{"formula": "a-HfO2 slab with 6.7 surface OH per nm²", "case": "reaction MeSO3H → O3SMe* + H* (by O-H scission; MeSO3H = methanesulfonic acid), 1.19 nm² of surface per supercell", "xc": "r2SCAN+rVV10", "remark": "one patch of a glass that a learned potential made", "r(H–O) for the bond formed, product structure [angstrom]": 0.98, "r(O–Hf) for the bond formed, product structure [angstrom]": 2.27}